DFT results

| Crystal | Symmetry | Case | Method | Result |
|---|---|---|---|---|
| Li-Hg compound LiHg₃ | P6₃/mmc | at a (0001) biaxial strain of +1.2% | DFT-r2SCAN | density of states N(E) averaged over approximately EF ± 0.4 eV 0.294 states/eV per atom |
| InBeN (indium beryllium nitride) | Cmce | - | DFT-PBE | density of states N(E) averaged over approximately EF ± 0.4 eV 0.096 states/eV per atom |
| Ta6AlSiC4 | P-6m2 | O substituting for C (site 1 of 2), 1 in 16 | DFT-r2SCAN | density of states N(E) averaged over approximately EF ± 0.4 eV 0.331 states/eV per atom |
| CoAl2 | P-3m1 | neutral Al-on-Co antisite, 27-atom cell | DFT (LDA) | density of states N(E) averaged over approximately EF ± 0.4 eV 0.639 states/eV per atom; net magnetic moment of the simulation cell (spin only) 0.001 μ_B; largest local spin magnetic moment μ_spin 0.002 μ_B |